Computed values

## La2C2Te in P21/c, (10-1) surface
r2SCAN+rVV10 results
workfunction: 2.91 eV

## RaRh in P63/mmc, #194, (10-10)-oriented surface
r2SCAN results
workfunction: 1.93 eV

## rock-salt tin arsenide in Fm-3m, #225, (100)-oriented surface
r2SCAN results
workfunction: 4.28 eV

## potarite (PdHg) in P4/mmm, (110) surface
PBE results
workfunction: 4.41 eV